orthorhombic Ag2CdSnSe2Te2 (Ama2, no. 40) | PET-OMat-S (machine-learned potential) | shear modulus (Hill average) 7.78 GPa | Young's modulus (Hill average) 21.74 GPa | highest zone-centre vibration of the computed cell 185.1 cm⁻¹ | energy relative to the Fmm2 order 54.00 meV/atom | Poisson's ratio (Hill average) 0.398 | longitudinal speed of sound in a polycrystal 2.876 km/s